Simulation summary

BPSG dielectric containing three boron and two phosphorus atoms per 14 silicon atoms (represented by Si28B6P4O75), reaction P=O + H2O → P(OH)-OH of one molecule with one P=O bond, at one 1.45 Å bond picked as typical, with the attacked P bonded to O at 1.45, O at 1.57, O at 1.57 and O at 1.58 Å, and the double bond's O to P at 1.45 Å, the 2nd of 2 such, in the product
functional: r²SCAN+rVV10
remark: the glass is a bond-switching model
Bader charge on the attacked P atom: 3.77 e
double-bond O Bader charge: -1.38 e
Bader charge of the oxygen from the molecule: -1.37 e
transferred-H Bader charge: 0.66 e

P2O5-SiO2 glass with an atomic ratio Si:P of 8:1 (model composition Si32P4O74), reaction P-O + H2 → P-H + H-O of one molecule with one P-O bond, at one 1.59 Å bond picked as typical, with the attacked P bonded to 4 O, and the leaving O to 2 P at an angle of 133° to the bond, before the molecule comes
functional: r²SCAN+rVV10
remark: the glass is a bond-switching model
Bader charge on the attacked P atom: 3.78 e
QTAIM charge of the leaving O atom: -1.57 e